The initial uptake of MoF6 with no inhibitor on bare Rh(111) versus amorphous Si3N4 with 4.3 NH2 and 4.3 NH per nm² (precursor at 10 Pa) was studied in transition-state theory on r2SCAN+rVV10 (no better than guessing on published processes) (remark: this method missed its lab check on sticking probabilities; first steps on ideal surfaces, not a film's selectivity; one patch of a glass that a learned potential made; the limits are for a further step that takes 1 s or no time; the slab has a lower form; this approach missed its lab check on selectivity), where its minimum log10 ratio of the uptake rate on Rh(111) to that on Si3N4 at 250 °C equals -2.9, its minimum log10 ratio of the uptake rate on Rh(111) to that on Si3N4 at 400 °C equals -5.0, its minimum log10 ratio of the uptake rate on Rh(111) to that on Si3N4 at 550 °C equals -6.0, its upper bound for the uptake rate on Rh(111) relative to that on Si3N4, as log10, at 250 °C equals 0.2, its upper bound for the uptake rate on Rh(111) relative to that on Si3N4, as log10, at 400 °C equals 1.0 and its upper bound for the uptake rate on Rh(111) relative to that on Si3N4, as log10, at 550 °C equals 1.7.